DFT results

Cu$_{2}$AlGaS$_{4}$ (space group I-4) by r²SCAN+D3(BJ) (remark: doubtful: it includes the strain energy of another functional's geometry) -> excess enthalpy over a mechanical mixture of I-42d CuGaS$_{2}$ and I-42d CuAlS$_{2}$ 1.196 meV atom⁻¹